r²SCAN on HSE06 geometries run on cubic Y2O3 (space group Ia-3, #206), Zr_Y–v_Y, charge -1, spin 1/2, on the Y site with 6 O at a mean 2.28 Å and the Y site with 6 O at a mean 2.28 Å, about C1 symmetry, nucleus: Y with 6 O at 2.11 to 2.40 Å, 2.4 Å from the atom with the most spin (remark: this charge is never the stable one; the isotropic part lacks core polarization) finished: isotropic HFCC of ⁸⁹Y = 5.48 MHz, A_dip(⁸⁹Y) (A∥ = A_iso + 2A_dip) = -0.90 MHz